Relaxed structures from a DFT study of the reaction CHC* → CH* + C* on Ir(111) precovered with 5.8 N per nm²

They can include metastable forms and reference structures, such as a clean host or a free molecule. Learned potentials proposed many of the starting structures, and made any amorphous part.

A slab (Ir96N6), relaxed in rev-vdW-DF2 with the first 64 atoms held:
102
Lattice="10.9144 0 0 -5.4572 9.4522 0 0 0 27.5" pbc="T T F"
Ir 1.364 0.788 6
Ir 4.093 0.788 6
Ir 6.822 0.788 6
Ir 9.55 0.788 6
Ir 0 3.151 6
Ir 2.729 3.151 6
Ir 5.457 3.151 6
Ir 8.186 3.151 6
Ir -1.364 5.514 6
Ir 1.364 5.514 6
Ir 4.093 5.514 6
Ir 6.822 5.514 6
Ir -2.729 7.877 6
Ir 0 7.877 6
Ir 2.729 7.877 6
Ir 5.457 7.877 6
Ir 0 0 8.228
Ir 2.729 0 8.228
Ir 5.457 0 8.228
Ir 8.186 0 8.228
Ir -1.364 2.363 8.228
Ir 1.364 2.363 8.228
Ir 4.093 2.363 8.228
Ir 6.822 2.363 8.228
Ir -2.729 4.726 8.228
Ir 0 4.726 8.228
Ir 2.729 4.726 8.228
Ir 5.457 4.726 8.228
Ir -4.093 7.089 8.228
Ir -1.364 7.089 8.228
Ir 1.364 7.089 8.228
Ir 4.093 7.089 8.228
Ir 0 1.575 10.456
Ir 2.729 1.575 10.456
Ir 5.457 1.575 10.456
Ir 8.186 1.575 10.456
Ir -1.364 3.938 10.456
Ir 1.364 3.938 10.456
Ir 4.093 3.938 10.456
Ir 6.822 3.938 10.456
Ir -2.729 6.301 10.456
Ir 0 6.301 10.456
Ir 2.729 6.301 10.456
Ir 5.457 6.301 10.456
Ir -4.093 8.665 10.456
Ir -1.364 8.665 10.456
Ir 1.364 8.665 10.456
Ir 4.093 8.665 10.456
Ir 1.364 0.788 12.684
Ir 4.093 0.788 12.684
Ir 6.822 0.788 12.684
Ir 9.55 0.788 12.684
Ir 0 3.151 12.684
Ir 2.729 3.151 12.684
Ir 5.457 3.151 12.684
Ir 8.186 3.151 12.684
Ir -1.364 5.514 12.684
Ir 1.364 5.514 12.684
Ir 4.093 5.514 12.684
Ir 6.822 5.514 12.684
Ir -2.729 7.877 12.684
Ir 0 7.877 12.684
Ir 2.729 7.877 12.684
Ir 5.457 7.877 12.684
Ir 6.818 2.358 14.848
Ir 0.007 4.731 14.844
Ir 2.728 4.723 14.849
Ir -4.085 7.09 14.845
Ir 2.736 0.001 14.866
Ir 8.172 0.005 14.884
Ir 4.107 2.348 14.927
Ir -1.357 2.37 14.899
Ir 1.373 2.374 14.936
Ir -2.724 4.723 14.911
Ir 5.459 4.717 14.909
Ir -1.363 7.102 14.928
Ir 1.363 7.073 14.914
Ir 4.1 7.082 14.904
Ir -5.443 9.441 14.901
Ir 0.004 9.45 14.87
Ir -0.007 1.546 17.071
Ir 2.737 1.591 17.144
Ir -1.354 3.937 17.144
Ir 4.12 3.923 17.136
Ir 6.849 3.943 17.138
Ir -2.722 6.277 17.14
Ir -0.01 6.311 17.14
Ir 5.458 6.273 17.139
Ir 4.067 8.685 17.076
Ir 5.49 1.592 17.246
Ir 8.289 1.565 17.166
Ir 2.79 6.351 17.167
Ir -1.339 8.637 17.233
Ir 1.427 8.602 17.156
Ir -4.139 8.684 17.237
Ir 1.389 3.895 17.253
N 6.982 2.41 18.316
N -0.069 4.777 18.325
N 2.842 4.787 18.322
N 6.821 6.982 18.312
N 0.126 9.379 18.345
N 2.712 0.1 18.351
